Simulation summary

At the r2SCAN level, the Σ11 (441)/(-2-25)[1-10] asymmetric tilt grain boundary in fcc Al (remark: this method missed its lab check; a lower structure may exist) shows a grain boundary energy of 0.535 J/m² and an excess volume per unit interface area of 0.37 Å.